DFT results

r²SCAN predicts that AgMg2InS4 in Cm has a bulk modulus K of 55 GPa. r2SCAN+rVV10 gives BaGeBi2 in I-42d a bulk modulus K of 30 GPa. r2SCAN+U gives Cu3CdTc4O12 in Im-3 a bulk modulus K of 233 GPa. r²SCAN gives Al4B6O15 in R3 a bulk modulus K of 113 GPa. r²SCAN gives Ni7Cu in Fm-3m a bulk modulus K of 213 GPa. r²SCAN predicts that Co2PdGa3 in P-3m1 has a bulk modulus K of 167 GPa. r²SCAN gives Sr9Ni2Pd19 in P-3m1 a bulk modulus K of 93 GPa. r²SCAN predicts that ScZrTiFe6 in I-4m2 has a bulk modulus K of 134 GPa.